| Formula | Theory | Remark | Result |
|---|---|---|---|
| Na2O(110) with a LaOBr(001) overlayer | r²SCAN+rVV10 with HSE06 band edges | - | valence band lineup (film measured from the substrate) -2.84 eV; conduction band lineup (film measured from the substrate) -1.41 eV |
| Y2SiO5(−111)/Pt(111) interface | r²SCAN+rVV10 | - | interface spacing 2.10 Å |
| Fm-3m Au(110) on I-42d AgAlSe2(101) | r²SCAN+rVV10 | this method failed a lab check: work of separation | W_sep 1.28 J m-2 |
| R-3m HgIn(01-12) on Pm-3m NdB6(111) | r²SCAN+rVV10 | - | W_sep 0.942 J m-2; minimum interfacial distance 2.42 Å; work function difference (film minus the substrate) -0.0403 eV |
| NiS(11-20)/cubic TaN(100) junction | r²SCAN+rVV10 | - | W_sep 1.93 J m-2; minimum interfacial distance 1.95 Å |
| Pt(110)/HfSiO4(101) junction, coincidence cell 2 | r²SCAN+rVV10 | this method failed a lab check: work of separation | W_sep 1.46 J m-2 |
| P4/nmm BiOF(001) on F-43m GaAs(100) | r²SCAN+rVV10 | - | W_sep 0.363 J m-2; minimum interfacial distance 2.14 Å; interface dipole potential step ΔV -1.10 eV |
| Al(111)/Fe3C(010) junction | r²SCAN+rVV10 | - | W_sep 3.39 J m-2; minimum interfacial distance 2.43 Å; work function difference (film minus the substrate) -0.184 eV |
| GaAs/Al0.3125Ga0.6875As0.75P0.25, strained to GaAs (001) | HSE06 with spin–orbit coupling | - | conduction band lineup (second layer measured from the first layer) 0.324 eV; valence band lineup (first layer measured from the second layer) 0.252 eV; calculated band gap E_g of the first layer 1.30 eV; calculated band gap E_g of the second layer 1.88 eV |
| C2/m In2Ge2O7(010) on R-3m Sb2Te2Se(0001) | r²SCAN+rVV10 | - | W_sep 0.472 J m-2; minimum interfacial distance 2.94 Å; interface dipole potential step ΔV 0.903 eV |
| YRh2(111)/MgMoN2(0001) junction | r²SCAN+rVV10 | this method failed a lab check: work of separation | W_sep 3.34 J m-2 |
| Cu2HgSiS4(010)/SnS2(0001) junction | r²SCAN+rVV10 | - | W_sep 0.264 J m-2; minimum interfacial distance 2.34 Å; interface dipole potential step ΔV -0.0288 eV |
| VP(10-10)/Ru(10-10) junction, coincidence cell 2 | r²SCAN+rVV10 | - | W_sep 4.33 J m-2; minimum interfacial distance 2.21 Å; work function difference (film minus the substrate) -0.0187 eV |
| Ca(111)/AgCuS(100) junction | r²SCAN+rVV10 | this method failed a lab check: work of separation | W_sep 3.71 J m-2 |
| R3m InSe(0001) on P2/c GdTaO4(010) | r²SCAN+rVV10 with HSE06 band edges | 4f levels left out | valence band lineup (film measured from the substrate) 2.54 eV; conduction band lineup (film measured from the substrate) -1.93 eV |
| Ni3Sn4(100)/AgGaS2(110) junction | r²SCAN+rVV10 | this method failed a lab check: work of separation | W_sep 1.71 J m-2 |
| Fm-3m Pt(111) on I-42d CuAlS2(101) | r²SCAN+rVV10 | - | minimum interfacial distance 2.25 Å; interface dipole potential step ΔV 0.582 eV |
| InGaO3(0001) with an ε-GaSe(0001) overlayer | r²SCAN+rVV10 with HSE06 band edges | - | valence band lineup (film measured from the substrate) 2.24 eV; conduction band lineup (film measured from the substrate) 0.725 eV |
| Ca2Sn(001)/Si3Ge(110) [diamond structure (100)] junction | r²SCAN+rVV10 | - | W_sep 1.55 J m-2; minimum interfacial distance 2.60 Å; interface dipole potential step ΔV -1.97 eV |
| V3Sn(100)/BP(100) junction | r²SCAN+rVV10 | - | minimum interfacial distance 1.99 Å |
| Cmc21 Cs2Se3(110) on P-1 HfZrO4(101) [baddeleyite (-101)], fit 2 | r²SCAN+rVV10 | - | W_sep 0.595 J m-2; minimum interfacial distance 2.74 Å; interface dipole potential step ΔV -0.864 eV |
| Ir(111) on La2O3(0001) (A-type sesquioxide structure) | r²SCAN+rVV10 with HSE06 band edges | - | Schottky barrier Φ_n 2.92 eV |
| Ir/BAs(110) stack | r2SCAN | - | interface energy per unit area 1.07 J m-2 |
| Ni2Si(001)/TiSi(110) junction | r²SCAN+rVV10 | - | W_sep 3.78 J m-2; minimum interfacial distance 2.19 Å; work function difference (film minus the substrate) 0.639 eV |